CrGeNbO6 (P42nm), at 600 K / r2SCAN+U / cutoff frequency for 50% of the phonon heat transport in 100 nm grains: 124 1/cm / cutoff frequency for 90% of the phonon heat transport in 100 nm grains: 321 1/cm
Co3V2O8 (Cmc21), T = 300 K / r2SCAN+U / κ_lat (a axis): 6.7 W/m·K / κL along b: 5.9 W/m·K / lattice thermal conductivity along the c axis: 7.7 W/m·K